| crystal | system | functional | remark | result |
|---|---|---|---|---|
| amorphous InGaZnO4 of low density (5.53 g/cm³) | O atom (of a hydroxyl; neighbours Ga at 1.94 Å (which has 4 O), Zn at 2.08 Å (4 O), Zn at 2.11 Å (4 O); H at 0.986 Å; 0.99 Å from the defect) at interstitial H (charge +1; as a hydroxyl; nearest metals Zn at 2.5 Å, Ga at 2.5 Å, Zn at 2.5 Å, Ga at 2.7 Å and Zn at 3.0 Å), 1 eV broadening, energy scale calibrated to ZnO's measured peak | LAK with a full core hole on r2SCAN geometries | such values missed their lab check; a learned potential made the glass | O K-edge absorption onset at a cross section of 0.25 Mb 534.45 eV; intensity-weighted mean energy of the O K-edge absorption (528–548 eV) 539.30 eV; position of the only O K-edge absorption peak 537.2 eV |
| a-In-Zn-O (cation ratio In:Zn = 1:2) | O atom (neighbours Zn at 1.97 Å (which has 4 O), Zn at 1.98 Å (4 O), Zn at 2.02 Å (4 O), In at 2.16 Å (6 O)), quenched sample no. 3, free of defects, convolved with a 1 eV broadening function, energies calibrated on the observed peak of ZnO | LAK with a full core hole on r2SCAN geometries | such values missed their lab check; a learned potential made the glass | O K-edge absorption onset at a cross section of 0.25 Mb 531.91 eV; intensity-weighted mean energy of the O K-edge absorption (528–548 eV) 538.49 eV; O K-edge NEXAFS peak position (1st of 3) 534.4 eV; O K-edge XAS peak position (peak 2 of 3) 537.2 eV; O K-edge absorption peak energy (3rd of 3 peaks) 544.4 eV |
| non-crystalline In–Ga–Zn oxide with [In]:[Ga]:[Zn] = 1:4:1 | O atom (neighbours Ga at 1.81 Å (which has 5 O), Ga at 1.89 Å (5 O), Ga at 1.95 Å (5 O)), quenched sample no. 8, free of defects, convolved with a 1 eV broadening function, energies calibrated on the observed peak of ZnO | r2SCAN with half a core hole | such values missed their lab check; a learned potential made the glass | O K-edge absorption onset at a cross section of 0.25 Mb 532.75 eV; intensity-weighted mean energy of the O K-edge absorption (528–548 eV) 539.84 eV; O K-edge NEXAFS peak position (1st of 4) 534.3 eV; O K-edge XAS peak position (peak 2 of 4) 538.5 eV; O K-edge absorption peak energy (3rd of 4 peaks) 541.4 eV; position of the 4th of 4 absorption peaks at the O K edge 545.2 eV |
| a-In-Zn-O (cation ratio In:Zn = 2:1) | O atom (neighbours In at 2.09 Å (which has 6 O), In at 2.12 Å (6 O), In at 2.12 Å (6 O)), quenched sample no. 7, free of defects, convolved with a 1 eV broadening function, energies calibrated on the observed peak of ZnO | LAK with a full core hole on r2SCAN geometries | such values missed their lab check; a learned potential made the glass | O K-edge absorption onset at a cross section of 0.25 Mb 531.37 eV; intensity-weighted mean energy of the O K-edge absorption (528–548 eV) 538.09 eV; O K-edge NEXAFS peak position (1st of 2) 533.1 eV; O K-edge XAS peak position (peak 2 of 2) 538.7 eV |
| amorphous In-Ga oxide (In:Ga = 1:2) | O atom (neighbours Ga at 1.86 Å (which has 4 O), Ga at 1.91 Å (4 O), In at 2.16 Å (5 O)), defect-free, quenched sample 1, 1 eV broadening, energy scale calibrated to ZnO's measured peak | r2SCAN with half a core hole | such values missed their lab check; a learned potential made the glass | O K-edge absorption onset at a cross section of 0.25 Mb 532.46 eV; intensity-weighted mean energy of the O K-edge absorption (528–548 eV) 538.78 eV; O K-edge NEXAFS peak position (1st of 3) 534.2 eV; O K-edge XAS peak position (peak 2 of 3) 536.8 eV; O K-edge absorption peak energy (3rd of 3 peaks) 539.5 eV |
| a-Ga-Zn-O (cation ratio Ga:Zn = 2:1) | O atom (neighbours Ga at 1.88 Å (which has 4 O), Ga at 1.93 Å (5 O), Zn at 1.94 Å (4 O)), quenched sample no. 6, free of defects, convolved with a 1 eV broadening function, energies calibrated on the observed peak of ZnO | r2SCAN with a full core hole | such values missed their lab check; a learned potential made the glass | O K-edge absorption onset at a cross section of 0.25 Mb 532.44 eV; intensity-weighted mean energy of the O K-edge absorption (528–548 eV) 538.61 eV; O K-edge NEXAFS peak position (1st of 3) 534.0 eV; O K-edge XAS peak position (peak 2 of 3) 536.8 eV; O K-edge absorption peak energy (3rd of 3 peaks) 540.2 eV |
| non-crystalline In–Ga–Zn oxide with [In]:[Ga]:[Zn] = 1:3:6 | O atom (neighbours Zn at 1.93 Å (which has 4 O), Zn at 1.96 Å (4 O), Zn at 1.99 Å (4 O), Zn at 2.04 Å (4 O)), quenched sample no. 6, free of defects, convolved with a 1 eV broadening function, energies calibrated on the observed peak of ZnO | r2SCAN with a full core hole | such values missed their lab check; a learned potential made the glass | O K-edge absorption onset at a cross section of 0.25 Mb 532.44 eV; intensity-weighted mean energy of the O K-edge absorption (528–548 eV) 538.86 eV; O K-edge NEXAFS peak position (1st of 3) 534.4 eV; O K-edge XAS peak position (peak 2 of 3) 540.4 eV; O K-edge absorption peak energy (3rd of 3 peaks) 543.4 eV |